Simulation summary

Formula  Symmetry  experiment  Theory  Result
Cu3Ti-type Cu₃Sn  -  Cu3Sn (phase not stated): band gap = 0 eV (a metal, no gap)  r²SCAN+rVV10  computed band gap 0.00 eV
Ba2HgO4  I4/mmm  -  r2SCAN meta-GGA  ΔE_f -1.76 eV atom⁻¹